Calculated properties

Within r2SCAN ΔSCF on r2SCAN+rVV10 geometries, a C atom (in a molecule with no bond to the surface; bonded to 2 O and C) of intact adsorbed EtCOOH on non-crystalline SiO₂ carrying 4.1 OH per nm² of surface (adsorbed at a surface density of 0.69 × 10¹⁴ per cm²) (remark: its lab check passed, but had no case like this; one small patch, and a learned potential made the glass; the surface is metastable, as it has a lower form) is found to have a core-level C 1s binding energy (from the vacuum level of the adsorbate-free surface, calibrated to one measured line) of 294.57 eV.
A C atom (in C6H16HfN2; bonded to 2 H, N and C; C-N 1.49 Å, C-C 1.53 Å) of the adsorbed product of the step O-H* + O-Hf(NEtMe)3* → (O)2Hf(NEtMe)2* + HNEtMe (earlier: Hf(NEtMe)4 binds at O-H and loses NEtMe as HNEtMe) on hydroxylated monoclinic HfO₂ (-111) facet with 2.3 terminal OH and 2.3 μ-OH groups per nm² (adsorbed at a surface density of 0.76 × 10¹⁴ per cm²) was studied in HSE06 ΔSCF on r2SCAN+rVV10 geometries (remark: its lab check passed, but had no case like this; the product may have lower forms), where its core-level C 1s binding energy (from the vacuum level of the adsorbate-free surface, calibrated to one measured line) equals 289.97 eV.
A C atom (in C2H5O2; bonded to 3 H and C) of reacted acetic acid (turned into C2H5O2 (with H from the slab, on Si)) on H/Si(111) (1 ML, one H on each top Si) (adsorbed at a surface density of 0.87 × 10¹⁴ per cm²) was studied in HSE06 ΔSCF on r2SCAN+rVV10 geometries (remark: other products may be lower), where its core-level C 1s binding energy (from the vacuum level of the adsorbate-free surface, calibrated to one measured line) equals 290.04 eV.
A C atom (in CH2O; bonded to 2 H and O, and to Ru of the surface) of the adsorbed product of the step OMe* → H2C=O* + H* (earlier: OMe is adsorbed alone) on pristine ruthenium (0001) substrate (adsorbed at a surface density of 0.99 × 10¹⁴ per cm²) was studied in r2SCAN ΔSCF on r2SCAN+rVV10 geometries (remark: the product may have lower forms), where its core-level C 1s binding energy (from the Fermi level, calibrated to one measured line) equals 284.26 eV.